Calculated properties

an O vacancy with added F near the interface of orthorhombic Hf0.5Zr0.5O2(100) on amorphous SiO2, 1.9 Å into the amorphous SiO2 from interface 1
functional: r2SCAN
remark: one site in one model; a metastable level in HSE06; the same calculation in HSE06 missed its lab check
Fermi energy, from the orthorhombic Hf₀.₅Zr₀.₅O₂ VBM, at which charge states +1 and 0 are equally stable: 3.64 eV
Fermi energy, from the orthorhombic Hf₀.₅Zr₀.₅O₂ VBM, at which charge states 0 and -1 are equally stable: 1.37 eV